| Compound | Case | Functional | Remark | Result |
|---|---|---|---|---|
| amorphous indium gallium zinc oxide (In:Ga:Zn = 2:1:2 in atomic ratio) with interstitial hydrogen | 161-atom sample no. 1 | HSE06 (relaxed in HSE06) + transition-state theory with r2SCAN prefactors | a learned potential made the glass; the activation energy is too high, to judge by measurements | activation energy E$_{a}$ for diffusion of the defect with charge +1 between 100 and 400 °C 1.12 eV; log₁₀(D₀ / cm² s⁻¹) for charge state +1, 100–400 °C -0.8 |
| interstitial H in amorphous In-Ga-Zn oxide (In:Ga:Zn = 1:1:2) | 162-atom sample no. 5 | HSE06 + transition-state theory with r2SCAN prefactors | a learned potential made the glass; the activation energy is too high, to judge by measurements | activation energy E$_{a}$ for diffusion of the defect with charge +1 between 100 and 400 °C 1.29 eV; log₁₀(D₀ / cm² s⁻¹) for charge state +1, 100–400 °C -1.4 |
| H interstitial in amorphous In-Zn-O (In:Zn = 1:3) | 153-atom sample no. 1 | r2SCAN + transition-state theory | a learned potential made the glass; the activation energy is too high, to judge by measurements | activation energy E$_{a}$ for diffusion of the defect with charge +1 between 100 and 400 °C 1.08 eV; log₁₀(D₀ / cm² s⁻¹) for charge state +1, 100–400 °C -1.7 |
| interstitial H in amorphous InGaZnO4 of low density (4.75 g/cm³) | 168-atom sample no. 5 | HSE06 (relaxed in HSE06) + transition-state theory with r2SCAN prefactors | a learned potential made the glass; the activation energy is too high, to judge by measurements | activation energy E$_{a}$ for diffusion of the defect with charge +1 between 100 and 400 °C 1.53 eV; log₁₀(D₀ / cm² s⁻¹) for charge state +1, 100–400 °C -1.1 |
| V_O in a-In-Ga-Zn-O (In:Ga:Zn = 2:1:3) | 162-atom sample no. 7 | r2SCAN + transition-state theory | a learned potential made the glass; not checked against measurements | activation energy E$_{a}$ for diffusion of the defect with charge +2 between 100 and 400 °C 1.50 eV; log₁₀(D₀ / cm² s⁻¹) for charge state +2, 100–400 °C -0.2 |
| V_O in a-In-Ga-Zn-O (In:Ga:Zn = 3:1:2) | mean over samples | HSE06 + transition-state theory with r2SCAN prefactors | a learned potential made the glass; not checked against measurements | activation energy E$_{a}$ for diffusion of the defect with charge +2 between 100 and 400 °C 1.43 eV |
| interstitial H in amorphous In-Zn oxide (In:Zn = 1:1) | 162-atom sample no. 4 | HISS + transition-state theory with r2SCAN prefactors | a learned potential made the glass; the activation energy is too high, to judge by measurements; the highest saddle's energy is only estimated; corrected for the glass's own relaxation | activation energy E$_{a}$ for diffusion of the defect with charge +1 between 100 and 400 °C 1.35 eV; log₁₀(D₀ / cm² s⁻¹) for charge state +1, 100–400 °C -1.8 |
| O vacancy in amorphous In–Ga–O with a cation ratio In:Ga of 1:5 | 180-atom sample no. 7 | HSE06 (relaxed in HSE06) + transition-state theory with r2SCAN prefactors | a learned potential made the glass; not checked against measurements | activation energy E$_{a}$ for diffusion of the defect with charge +2 between 100 and 400 °C 1.22 eV; log₁₀(D₀ / cm² s⁻¹) for charge state +2, 100–400 °C -3.0 |
| amorphous indium gallium zinc oxide (In:Ga:Zn = 2:1:1 in atomic ratio) with interstitial hydrogen | 171-atom sample no. 7 | HSE06 (relaxed in HSE06) + transition-state theory with r2SCAN prefactors | a learned potential made the glass; the activation energy is too high, to judge by measurements | activation energy E$_{a}$ for diffusion of the defect with charge +1 between 100 and 400 °C 1.17 eV; log₁₀(D₀ / cm² s⁻¹) for charge state +1, 100–400 °C -0.9 |
| O vacancy in amorphous Ga–Zn–O with a cation ratio Ga:Zn of 2:1 | 168-atom sample no. 1 | HSE06 + transition-state theory with r2SCAN prefactors | a learned potential made the glass; not checked against measurements | activation energy E$_{a}$ for diffusion of the defect with charge +2 between 100 and 400 °C 2.02 eV; log₁₀(D₀ / cm² s⁻¹) for charge state +2, 100–400 °C -1.3 |
| O vacancy in amorphous In–Zn–O with a cation ratio In:Zn of 1:2 | 156-atom sample no. 6 | DD-PBE0 + transition-state theory with r2SCAN prefactors | a learned potential made the glass; not checked against measurements; the highest saddle's energy is only estimated | activation energy E$_{a}$ for diffusion of the defect with charge +2 between 100 and 400 °C 1.25 eV; log₁₀(D₀ / cm² s⁻¹) for charge state +2, 100–400 °C -0.8 |
| O vacancy in amorphous In–Zn–O with a cation ratio In:Zn of 2:1 | 168-atom sample no. 8 | HSE06 (relaxed in HSE06) + transition-state theory with r2SCAN prefactors | a learned potential made the glass; not checked against measurements; the highest saddle's energy is only estimated; corrected for the glass's own relaxation | activation energy E$_{a}$ for diffusion of the defect with charge +2 between 100 and 400 °C 1.67 eV; log₁₀(D₀ / cm² s⁻¹) for charge state +2, 100–400 °C 0.8 |
| O vacancy in amorphous Ga–Zn–O with a cation ratio Ga:Zn of 1:5 | 150-atom sample no. 1 | HISS + transition-state theory with r2SCAN prefactors | a learned potential made the glass; not checked against measurements | activation energy E$_{a}$ for diffusion of the defect with charge +2 between 100 and 400 °C 1.50 eV; log₁₀(D₀ / cm² s⁻¹) for charge state +2, 100–400 °C -1.6 |
| O vacancy in amorphous In–Zn–O with a cation ratio In:Zn of 5:1 | 174-atom sample no. 7 | DD-PBE0 + transition-state theory with r2SCAN prefactors | a learned potential made the glass; not checked against measurements; the highest saddle's energy is only estimated; corrected for the glass's own relaxation | activation energy E$_{a}$ for diffusion of the defect with charge +2 between 100 and 400 °C 0.94 eV; log₁₀(D₀ / cm² s⁻¹) for charge state +2, 100–400 °C -1.2 |
| interstitial H in amorphous In2O3 | mean over samples | HSE06 (relaxed in HSE06) + transition-state theory with r2SCAN prefactors | a learned potential made the glass; the activation energy is too high, to judge by measurements | activation energy E$_{a}$ for diffusion of the defect with charge +1 between 100 and 400 °C 1.23 eV |
| interstitial H in amorphous In-Ga-Zn oxide (In:Ga:Zn = 4:2:3) | 168-atom sample no. 5 | HISS + transition-state theory with r2SCAN prefactors | a learned potential made the glass; the activation energy is too high, to judge by measurements; the highest saddle's energy is only estimated | activation energy E$_{a}$ for diffusion of the defect with charge +1 between 100 and 400 °C 1.54 eV; log₁₀(D₀ / cm² s⁻¹) for charge state +1, 100–400 °C -0.1 |
| V_O in a-In-Ga-Zn-O (In:Ga:Zn = 1:4:1) | 174-atom sample no. 5 | r2SCAN + transition-state theory | a learned potential made the glass; not checked against measurements | activation energy E$_{a}$ for diffusion of the defect with charge +2 between 100 and 400 °C 1.26 eV; log₁₀(D₀ / cm² s⁻¹) for charge state +2, 100–400 °C -2.1 |
| H interstitial in amorphous Ga-Zn-O (Ga:Zn = 5:1) | 174-atom sample no. 1 | HSE06 (relaxed in HSE06) + transition-state theory with r2SCAN prefactors | a learned potential made the glass; the activation energy is too high, to judge by measurements | activation energy E$_{a}$ for diffusion of the defect with charge +1 between 100 and 400 °C 1.36 eV; log₁₀(D₀ / cm² s⁻¹) for charge state +1, 100–400 °C -1.5 |
| V_O in a-In-Ga-Zn-O (In:Ga:Zn = 5:1:3) | 168-atom sample no. 1 | r2SCAN + transition-state theory | a learned potential made the glass; not checked against measurements; a lower path may be missing | activation energy E$_{a}$ for diffusion of the defect with charge +2 between 100 and 400 °C 1.24 eV; log₁₀(D₀ / cm² s⁻¹) for charge state +2, 100–400 °C -2.9 |
| interstitial H in amorphous In-Zn oxide (In:Zn = 1:5) | 150-atom sample no. 2 | DD-PBE0 + transition-state theory with r2SCAN prefactors | a learned potential made the glass; the activation energy is too high, to judge by measurements | activation energy E$_{a}$ for diffusion of the defect with charge +1 between 100 and 400 °C 1.25 eV; log₁₀(D₀ / cm² s⁻¹) for charge state +1, 100–400 °C -1.3 |
| interstitial H in amorphous In-Ga-Zn oxide (In:Ga:Zn = 1:3:6) | 154-atom sample no. 3 | HISS + transition-state theory with r2SCAN prefactors | a learned potential made the glass; the activation energy is too high, to judge by measurements | activation energy E$_{a}$ for diffusion of the defect with charge +1 between 100 and 400 °C 1.34 eV; log₁₀(D₀ / cm² s⁻¹) for charge state +1, 100–400 °C -1.6 |
| V_O in a-In-Ga-Zn-O (In:Ga:Zn = 3:1:1) | 168-atom sample no. 1 | HSE06 (relaxed in HSE06) + transition-state theory with r2SCAN prefactors | a learned potential made the glass; not checked against measurements | activation energy E$_{a}$ for diffusion of the defect with charge +2 between 100 and 400 °C 1.40 eV; log₁₀(D₀ / cm² s⁻¹) for charge state +2, 100–400 °C -0.6 |
| H interstitial in amorphous In-Ga-O (In:Ga = 1:1) | 180-atom sample no. 3 | r2SCAN + transition-state theory | a learned potential made the glass; the activation energy is too high, to judge by measurements | activation energy E$_{a}$ for diffusion of the defect with charge +1 between 100 and 400 °C 1.41 eV; log₁₀(D₀ / cm² s⁻¹) for charge state +1, 100–400 °C -0.9 |
| O vacancy in amorphous In–Ga–O with a cation ratio In:Ga of 1:2 | 180-atom sample no. 7 | HSE06 (relaxed in HSE06) + transition-state theory with r2SCAN prefactors | a learned potential made the glass; not checked against measurements | activation energy E$_{a}$ for diffusion of the defect with charge +2 between 100 and 400 °C 1.98 eV; log₁₀(D₀ / cm² s⁻¹) for charge state +2, 100–400 °C -0.8 |
| an O vacancy in amorphous In-Ga-Zn oxide (In:Ga:Zn = 10:1:1) | 177-atom sample no. 2 | HSE06 (relaxed in HSE06) + transition-state theory with r2SCAN prefactors | a learned potential made the glass; not checked against measurements | activation energy E$_{a}$ for diffusion of the defect with charge +2 between 100 and 400 °C 1.37 eV; log₁₀(D₀ / cm² s⁻¹) for charge state +2, 100–400 °C -1.7 |
| H interstitial in amorphous Ga-Zn-O (Ga:Zn = 1:2) | mean over samples | r2SCAN + transition-state theory | a learned potential made the glass; the activation energy is too high, to judge by measurements | activation energy E$_{a}$ for diffusion of the defect with charge +1 between 100 and 400 °C 1.27 eV |
| amorphous indium gallium zinc oxide (In:Ga:Zn = 3:2:1 in atomic ratio) with interstitial hydrogen | 174-atom sample no. 7 | HSE06 + transition-state theory with r2SCAN prefactors | a learned potential made the glass; the activation energy is too high, to judge by measurements | activation energy E$_{a}$ for diffusion of the defect with charge +1 between 100 and 400 °C 1.37 eV; log₁₀(D₀ / cm² s⁻¹) for charge state +1, 100–400 °C -0.7 |
| amorphous indium gallium zinc oxide (In:Ga:Zn = 5:1:6 in atomic ratio) with interstitial hydrogen | 162-atom sample no. 1 | r2SCAN + transition-state theory | a learned potential made the glass; the activation energy is too high, to judge by measurements | activation energy E$_{a}$ for diffusion of the defect with charge +1 between 100 and 400 °C 1.07 eV; log₁₀(D₀ / cm² s⁻¹) for charge state +1, 100–400 °C -1.4 |
| amorphous indium gallium zinc oxide (In:Ga:Zn = 2:2:1 in atomic ratio) with interstitial hydrogen | 168-atom sample no. 2 | HSE06 + transition-state theory with r2SCAN prefactors | a learned potential made the glass; the activation energy is too high, to judge by measurements | activation energy E$_{a}$ for diffusion of the defect with charge +1 between 100 and 400 °C 1.43 eV; log₁₀(D₀ / cm² s⁻¹) for charge state +1, 100–400 °C -1.0 |
| amorphous indium gallium zinc oxide (In:Ga:Zn = 1:3:2 in atomic ratio) with interstitial hydrogen | 168-atom sample no. 3 | DD-PBE0 + transition-state theory with r2SCAN prefactors | a learned potential made the glass; the activation energy is too high, to judge by measurements | activation energy E$_{a}$ for diffusion of the defect with charge +1 between 100 and 400 °C 1.72 eV; log₁₀(D₀ / cm² s⁻¹) for charge state +1, 100–400 °C -1.4 |
| amorphous indium gallium zinc oxide (In:Ga:Zn = 1:1:4 in atomic ratio) with interstitial hydrogen | 156-atom sample no. 4 | HSE06 (relaxed in HSE06) + transition-state theory with r2SCAN prefactors | a learned potential made the glass; the activation energy is too high, to judge by measurements | activation energy E$_{a}$ for diffusion of the defect with charge +1 between 100 and 400 °C 1.02 eV; log₁₀(D₀ / cm² s⁻¹) for charge state +1, 100–400 °C -1.4 |
| H interstitial in amorphous Ga-Zn-O (Ga:Zn = 1:1) | 162-atom sample no. 5 | HISS + transition-state theory with r2SCAN prefactors | a learned potential made the glass; the activation energy is too high, to judge by measurements | activation energy E$_{a}$ for diffusion of the defect with charge +1 between 100 and 400 °C 1.05 eV; log₁₀(D₀ / cm² s⁻¹) for charge state +1, 100–400 °C -2.2 |